DFT results

| Crystal | Space group | System | Theory | Remark | Result |
|---|---|---|---|---|---|
| Sc3Sb2Te | C2/m | As on the Sb site (As_Sb), 1 out of 10 | HSEsol | - | density of states within about 0.4 eV of the Fermi energy 0.301 states/eV per atom |
| Rh3Ga | I4/mmm | - | rMS-RPBEl | - | theoretical VBM–CBM gap 0.00 eV |
| Sn3Ge9Si2 | P1 | neutral Si vacancy defect (Vac_Si) (site 2 of 2), supercell size: 28 atoms, reference: pure elements | PET-MAD-S 1.6 (machine-learned potential) | - | E_form 1.80 eV |
| Co3RhAs4S4 | R3 | - | DSH | doubtful: the result may have an error that comes from the set-up or the analysis | median optical transition energy 5.190 eV |
| (100)-oriented CsAuTe2Se surface | C2/c | 9.7 Å slab | HSE06 hybrid DFT | - | mean nearest-neighbour (NN) spacing 2.802 Å; slab thickness between the outermost nuclei 8.243 Å; separation of the closest pair of atoms 2.575 Å |
| (100)-oriented Rh4Ni5 surface | I4/mmm | 3.9 Å slab | HSE06 hybrid DFT | - | magnetic moment per atom 1.18 Bohr magnetons per atom |
| MnSe | Amm2 | As substituting for Se (5-fold site), 1 in 12 | DFT-LDA | doubtful: the moment doesn't fit the electron count, so bands are partly filled on this k-mesh | total spin moment per cell 0.677 μ_B; highest spin magnetic moment among all atomic sites 4.390 μ_B |
| tantala (Ta2O5) | Cmmm | Ru on the Ta site (Ru_Ta), 1 out of 8 | r2SCAN+rVV10 | doubtful: differences from other cells or methods may come from unequal k-meshes, smearings or other settings | highest spin magnetic moment among all atomic sites 1.629 μ_B |
| Sc2NiAl8 | P4/mmm | neutral Ni antisite on the Sc site (Ni_Sc), supercell size: 44 atoms, reference: pure elements | HSE06 hybrid DFT | doubtful: it includes the strain energy of another functional's geometry | E_form 1.80 eV |
| Ti4O5 | I4/m | H on the O site (H_O) (4-fold site), 1 out of 20 | r2SCAN meta-GGA | - | substitutional energy 5.65 eV |
| RbScTl2Cl6 | R3 | Zn on the Tl site (Zn_Tl) (site 1 of 2), 25% Zn doping | r2SCAN meta-GGA | - | total spin moment per cell 1 μ_B; highest spin magnetic moment among all atomic sites 0.335 μ_B |
| barium zirconate (BaZrO3) | R-3c | (11-20) slab, 5.9 Å slab | HSE06 hybrid DFT | - | mean nearest-neighbour (NN) spacing 2.112 Å; slab thickness between the outermost nuclei 4.810 Å; separation of the closest pair of atoms 1.911 Å |
| InSnBr3 | R-3 | - | PBEsol+SOC | - | theoretical Eg^dir 1.839 eV |
| Hf2TiAl3 | P63/mmc | (10-10) surface, 4.6 Å film | HSE06 hybrid DFT | - | theoretical VBM–CBM gap 0.00 eV |
| MoBiF6 | R-3 | neutral Bi-on-Mo antisite, 32-atom cell | HSE06 hybrid DFT | - | theoretical width of the largest electronic gap close to EF 3.482 eV; theoretical E_LUMO − E_HOMO 3.482 eV; total spin moment per cell 9 μ_B; highest spin magnetic moment among all atomic sites 1.998 μ_B |
| VPd6Cu5 | Cmmm | - | GGA-PBEsol | - | bulk modulus K 192 GPa |